{"formula": "H1 N1 Ra1", "sg": "I4mm", "case": "O-on-N substitution, on 1 of 8 sublattice sites", "xc": "HSE06", "calculated widest gap near the Fermi level [eV]": 1.439, "calculated gap between filled and empty levels [eV]": 0.000}
{"formula": "boron monoselenide", "case": "sheet", "xc": "PBEsol", "calculated widest gap near the Fermi level [eV]": 2.550, "calculated gap between filled and empty levels [eV]": 2.550}
{"formula": "Cs4ZnAs2", "sg": "R-3m", "xc": "LDA", "calculated widest gap near the Fermi level [eV]": 0.548, "calculated gap between filled and empty levels [eV]": 0.548}
{"formula": "monoclinic arsenic(III) selenide", "sg": "P21/c", "case": "I-on-Se substitution (site 2 of 3), on 1 of 24 sublattice sites", "xc": "HSE06+D3(BJ)", "remark": "doubtful", "calculated widest gap near the Fermi level [eV]": 0.932, "measured": "undoped As2Se3 (monoclinic, P21/c): optical gap 2.0 eV (single crystal, 10 K, direct-transition fit to absorption edge)"}